Simulation summary

1. InGaZnO₄ quenched into the amorphous state at 3 K ps⁻¹, O atom (bonded to 2 In and 1 Ga; 3.97 Å from the defect) at interstitial H (charge -1; as H on metal; nearest metals Ga at 1.6 Å, Zn at 2.0 Å, Zn at 2.4 Å, Ga at 3.1 Å and Zn at 3.1 Å): HSE06 on r²SCAN geometries (remark: such values missed their lab check; a learned potential made the glass; usually not the lowest form at this charge) ¹⁷O quadrupolar coupling constant C_Q -5.35 MHz